* CsRbO2 (C2/c), on the lattice of CsKO2: sX-LDA calculated band gap 3.38 eV
* GeFe2O4 (Fd-3m), -1% biaxial strain in the (111) plane: r²SCAN net magnetic moment μ 1.14 μB per atom
* Cd2Pb2SeTe3 (Fmm2): GGA-PBEsol V/N 38.2 A^3/atom
* In4AlP4Sb (Imm2), at 2 GPa: r²SCAN (remark: doubtful) optical constant k at λ = 589 nm 0.282